First-principles data

Calculations on LaAu6 (C2/c) with r2SCAN+SOC yield an average DOS within approximately ±0.4 eV of the Fermi level of 0.358 states/eV per atom.